{"compound": "Hf2IrGe2", "space_group": "P4/mbm", "method": "vdW-DF-cx", "electronic DOS in a window of about ±0.2 eV centered on the Fermi energy [states/eV per atom]": 0.467}
{"compound": "NbRuIrCu", "space_group": "Pmmm", "system": "+1.2% biaxial strain in the (001) plane", "method": "r2SCAN", "electronic DOS in a window of about ±0.2 eV centered on the Fermi energy [states/eV per atom]": 0.893, "average Fermi velocity [10⁵ m/s]": 2.972, "energy relative to the unstrained structure [meV/atom]": 4.152, "⟨σ_∥⟩ (tension positive) [GPa]": 4.097}
{"compound": "Co₂CrGe", "space_group": "#123", "system": "under an applied pressure of 2 GPa", "method": "r2SCAN", "electronic DOS in a window of about ±0.2 eV centered on the Fermi energy [states/eV per atom]": 0.397, "average Fermi velocity [10⁵ m/s]": 3.068, "spin polarisation in the vicinity of the Fermi level [%]": 90.13, "maximum spin magnetic moment on a single atom [Bohr magnetons]": 2.158}
{"compound": "Ge₃S₂Te₄", "space_group": "#156", "system": "under an applied pressure of 2 GPa", "method": "r²SCAN+rVV10", "electronic DOS in a window of about ±0.2 eV centered on the Fermi energy [states/eV per atom]": 0.581}
{"compound": "TaPtS3Se", "space_group": "P3m1", "method": "r2SCAN", "electronic DOS in a window of about ±0.2 eV centered on the Fermi energy [states/eV per atom]": 0.338}
{"compound": "Pd3In", "space_group": "Fm-3m", "system": "on the lattice of Pd3Al", "method": "SCAN+rVV10", "electronic DOS in a window of about ±0.2 eV centered on the Fermi energy [states/eV per atom]": 0.344, "average Fermi velocity [10⁵ m/s]": 7.660}
{"compound": "Au₂Ni", "space_group": "#12", "system": "under an applied pressure of 8 GPa", "method": "PBEsol", "electronic DOS in a window of about ±0.2 eV centered on the Fermi energy [states/eV per atom]": 0.785, "spin polarisation in the vicinity of the Fermi level [%]": -31.84, "maximum spin magnetic moment on a single atom [Bohr magnetons]": 0.240}
{"compound": "TaMoC2", "space_group": "P-6m2", "system": "+2.25% shear strain between [0001] and [11-20]", "method": "LAK", "electronic DOS in a window of about ±0.2 eV centered on the Fermi energy [states/eV per atom]": 0.502, "average Fermi velocity [10⁵ m/s]": 3.715}
{"compound": "CoFeMn₂", "space_group": "#38", "system": "-0.5% (001) biaxial strain", "method": "r2SCAN", "electronic DOS in a window of about ±0.2 eV centered on the Fermi energy [states/eV per atom]": 1.250, "energy relative to the unstrained structure [meV/atom]": 0.953, "⟨σ_∥⟩ (tension positive) [GPa]": -2.952}
{"compound": "face-centered cubic molybdenum", "method": "PBEsol", "electronic DOS in a window of about ±0.2 eV centered on the Fermi energy [states/eV per atom]": 1.259, "average Fermi velocity [10⁵ m/s]": 5.514}
{"compound": "Ag₄CaP₂", "space_group": "#65", "method": "MS2", "electronic DOS in a window of about ±0.2 eV centered on the Fermi energy [states/eV per atom]": 0.252}
{"compound": "Pt6GaGe", "space_group": "I-42m", "system": "+1.6% biaxial strain in the (001) plane", "method": "HSE06", "electronic DOS in a window of about ±0.2 eV centered on the Fermi energy [states/eV per atom]": 0.389, "energy relative to the unstrained structure [meV/atom]": 4.931, "⟨σ_∥⟩ (tension positive) [GPa]": 3.349}